First-principles data

Task: estimate the r2SCAN+DMFT at 600 K with a fixed double counting, paramagnetic result for NiCu₂N (P4/mmm, tetragonal) (double counting: fixed, kelvin: 600).
Answer: calculated paramagnetic-phase band gap from dynamical mean-field theory 0.0 eV

Task: estimate the r2SCAN+rVV10 result for Mn4GaSe4S4 (F-43m).
Answer: ΔHf -0.77 eV atom⁻¹